BEEF-vdW on rescaled rev-vdW-DF2 geometries run on substitutional Mg impurity at a lattice site 0.7 Å beneath the (111) surface of Mo (remark: the same calculation in rev-vdW-DF2 missed its lab check on pure metals) finished: substitution energy (Mg taken from solid Mg, Mo returned to solid Mo) = 0.51 eV, segregation energy (from the like site 5.2 Å deep, negative if this site is favored) = -0.76 eV
RPBE on rescaled rev-vdW-DF2 geometries run on Zn substituting for one Zr atom at a depth of 1.1 Å in Si-terminated ZrSi₂(021), axes c < a < b, Zn relaxes off the site (remark: the same calculation in rev-vdW-DF2 missed its lab check on pure metals) finished: substitution energy (Zn taken from solid Zn, Zr returned to solid Zr) = 2.75 eV, segregation energy (from the like site 4.6 Å deep, negative if this site is favored) = -1.13 eV
r2SCAN run on Pd_Ir in a-Ir₄₅Ta₅₅, mean over sites (remark: not checked against measurements; a learned potential made the glass; only 2 sites gave a value) finished: substitution energy (against bulk Pd and bulk Ir) = 0.60 eV
r2SCAN+rVV10 on rescaled rev-vdW-DF2 geometries run on (110) face of copper with one iridium atom incorporated substitutionally in its first atomic layer (remark: the same calculation in rev-vdW-DF2 missed its lab check on pure metals) finished: substitution energy (Ir taken from solid Ir, Cu returned to solid Cu) = 1.15 eV, segregation energy (from the like site 3.7 Å deep, negative if this site is favored) = 0.97 eV
RPBE on rescaled rev-vdW-DF2 geometries run on Sc in place of one Si atom 3.8 Å below the Co/Si-terminated CoSi2(110) surface (remark: the same calculation in rev-vdW-DF2 missed its lab check on pure metals) finished: substitution energy (Sc taken from solid Sc, Si returned to solid Si) = 0.31 eV
r2SCAN+rVV10 on rescaled rev-vdW-DF2 geometries run on Sc in place of one Si atom 1.4 Å below the Si-terminated MnP-type RhSi(011) surface, axes b < a < c (remark: the same calculation in rev-vdW-DF2 missed its lab check on pure metals) finished: substitution energy (Sc taken from solid Sc, Si returned to solid Si) = 1.04 eV, segregation energy (from the like site 4.2 Å deep, negative if this site is favored) = -0.04 eV
RPBE on rescaled rev-vdW-DF2 geometries run on Zn substituting for one Ti atom 1.3 Å beneath the Si-terminated (021) surface of C49-TiSi₂, axes a < c < b, Zn relaxes off the site (remark: the same calculation in rev-vdW-DF2 missed its lab check on pure metals; the real surface would probably be partly covered by its own adatoms) finished: substitution energy (Zn taken from solid Zn, Ti returned to solid Ti) = 2.27 eV
RPBE on rescaled rev-vdW-DF2 geometries run on Ag_Ni defect 1.6 Å beneath the Ni/Si-terminated (010) surface of NiSi, axes b < a < c (remark: the same calculation in rev-vdW-DF2 missed its lab check on pure metals; metastable, as the impurity lies lower away from the site) finished: substitution energy (Ag taken from solid Ag, Ni returned to ferromagnetic solid Ni) = 2.27 eV, segregation energy (from the like site 5.0 Å deep, negative if this site is favored) = -0.08 eV
RPBE on rescaled rev-vdW-DF2 geometries run on substitutional Mo at a top-layer Al site of the Al-terminated NiAl(100) surface (remark: the same calculation in rev-vdW-DF2 missed its lab check on pure metals; the clean slab may be magnetic) finished: substitution energy (Mo taken from solid Mo, Al returned to solid Al) = 1.90 eV
BEEF-vdW on rescaled rev-vdW-DF2 geometries run on substitutional Rh impurity at a lattice site 3.8 Å beneath the (100) surface of Ir (remark: the same calculation in rev-vdW-DF2 missed its lab check on pure metals; the real surface reconstructs, unlike this one) finished: substitution energy (Rh taken from solid Rh, Ir returned to solid Ir) = -0.08 eV
r2SCAN+rVV10 on rescaled rev-vdW-DF2 geometries run on substitutional Ga at a top-layer Sc site of the Sc-terminated ScSi(010) surface, axes c < a < b (remark: the same calculation in rev-vdW-DF2 missed its lab check on pure metals; run without spin, though it may be magnetic) finished: substitution energy (Ga taken from gaseous GaH3 minus 3/2 H2, Sc returned to solid Sc) = 0.63 eV
RPBE on rescaled rev-vdW-DF2 geometries run on Pd in place of one Si atom 4.4 Å below the Co/Si-terminated CoSi(100) surface (remark: the same calculation in rev-vdW-DF2 missed its lab check on pure metals; the clean slab may be magnetic) finished: substitution energy (Pd taken from solid Pd, Si returned to solid Si) = 2.10 eV
RPBE on rescaled rev-vdW-DF2 geometries run on one Zn atom filling a single Ti vacancy 3.8 Å beneath the Si/Ti-terminated (0001) facet of Ti₅Si₃ (remark: the same calculation in rev-vdW-DF2 missed its lab check on pure metals) finished: substitution energy (Zn taken from solid Zn, Ti returned to solid Ti) = 1.58 eV
r2SCAN+rVV10 on rescaled rev-vdW-DF2 geometries run on Pd in place of one Ru atom 3.0 Å below the Ru(10-10) surface (remark: the same calculation in rev-vdW-DF2 missed its lab check on pure metals) finished: substitution energy (Pd taken from solid Pd, Ru returned to solid Ru) = 0.66 eV, segregation energy (from the like site 4.6 Å deep, negative if this site is favored) = 0.17 eV
rev-vdW-DF2 run on substitutional Sc at a top-layer Ni site of the Ni-terminated δ-Ni₂Si(100) surface, axes b < a < c (remark: this method missed its lab check on pure metals; the clean slab may be magnetic) finished: substitution energy (Sc taken from solid Sc, Ni returned to ferromagnetic solid Ni) = -0.93 eV
r2SCAN+rVV10 on rescaled rev-vdW-DF2 geometries run on substitutional Rh at a top-layer Si site of the Si-terminated PtSi(011) surface, axes b < a < c, Rh relaxes off the site (remark: the same calculation in rev-vdW-DF2 missed its lab check on pure metals) finished: substitution energy (Rh taken from solid Rh, Si returned to solid Si) = 1.31 eV, segregation energy (from the like site 5.1 Å deep, negative if this site is favored) = -0.36 eV
BEEF-vdW on rescaled rev-vdW-DF2 geometries run on Ir_Si in NbSi₂(10-12) (Si termination, depth 4.1 Å) (remark: the same calculation in rev-vdW-DF2 missed its lab check on pure metals) finished: substitution energy (Ir taken from solid Ir, Si returned to solid Si) = 1.46 eV
PBEsol on r2SCAN geometries run on Ag on Ni's site in amorphous Ni50Zr50, mean over sites (remark: not checked against measurements; a learned potential made the glass; only 2 sites gave a value) finished: substitution energy (against bulk Ag and bulk Ni) = 1.14 eV
r2SCAN+rVV10 on rescaled rev-vdW-DF2 geometries run on Ni(111) (FM state) with Zr on one Ni site 2.0 Å deep (remark: the same calculation in rev-vdW-DF2 missed its lab check on pure metals) finished: substitution energy (Zr taken from solid Zr, Ni returned to ferromagnetic solid Ni) = -0.66 eV, segregation energy (from the like site 4.0 Å deep, negative if this site is favored) = -0.26 eV
RPBE on rescaled rev-vdW-DF2 geometries run on Co(0001) (FM state) with Sc on one Co site 1.9 Å deep (remark: the same calculation in rev-vdW-DF2 missed its lab check on pure metals) finished: substitution energy (Sc taken from solid Sc, Co returned to ferromagnetic solid Co) = 0.19 eV, segregation energy (from the like site 4.0 Å deep, negative if this site is favored) = -0.05 eV
r2SCAN+rVV10 on rescaled rev-vdW-DF2 geometries run on N-terminated (10-11) surface of epsilon-phase TaN containing one I-on-Ta point defect at a depth of 3.3 Å (remark: the same calculation in rev-vdW-DF2 missed its lab check on pure metals) finished: substitution energy (I taken from gaseous HI minus ½ H2, Ta returned to solid Ta) = 8.04 eV
rev-vdW-DF2 run on Pd substituting for one Mo atom at a depth of 0.6 Å in Si-terminated Mo₃Si(110) (remark: this method missed its lab check on pure metals) finished: substitution energy (Pd taken from solid Pd, Mo returned to solid Mo) = -0.16 eV, segregation energy (from the like site 4.1 Å deep, negative if this site is favored) = -1.41 eV
RPBE on r2SCAN geometries run on Zn_Ta in a-Ru₅₀Ta₅₀, mean over sites (remark: not checked against measurements; a learned potential made the glass; only 2 sites gave a value) finished: substitution energy (against bulk Zn and bulk Ta) = 0.60 eV
rev-vdW-DF2 run on In-substituted tetragonal MoSi₂(110) (one Mo site, 0.1 Å below the Mo/Si-terminated surface), In relaxes off the site (remark: this method missed its lab check on pure metals) finished: substitution energy (In taken from gaseous InH3 minus 3/2 H2, Mo returned to solid Mo) = -0.81 eV, segregation energy (from the like site 4.6 Å deep, negative if this site is favored) = -3.65 eV